First-principles data

## one F atom replacing one O atom in a-InGaZnO$_{4}$ at a reduced density of 4.75 g/cm³, parent site O, CN = 3: Ga (1.83 Å), Zn (2.00 Å), In (2.06 Å)
HSE06 results
remark: a learned potential made the glass; not checked against measurements; one site in one model
energy of the oxygen vacancy filling reaction with half a molecule of F$_{2}$ (defect charge 0 unfilled and +1 filled, Fermi level at the conduction band minimum, negative if favoured): -3.98 eV
energy of the oxygen vacancy filling reaction with half a molecule of F$_{2}$ (defect charge +2 unfilled and +1 filled, Fermi level at the conduction band minimum, negative if favoured): -4.78 eV